Computed values

rhombohedral WTi5 [R32] by r²SCAN (remark: without LO-TO splitting) → highest zone-center phonon 303 cm-1